DFT results

compound  space group  functional  result
InAl3N3P  Pm  SevenNet-l3i5 (machine-learned potential)  average volume per atom 13.8 Å³ per atom
HfHgCu4  F-43m  PBEsol  VRH shear modulus G 76.91 GPa; Young's modulus (Voigt–Reuss–Hill average) 198.8 GPa; elastic constant C11 245.6 GPa; elastic constant C12 116.5 GPa; elastic constant C44 86.46 GPa; ν (Hill average) 0.292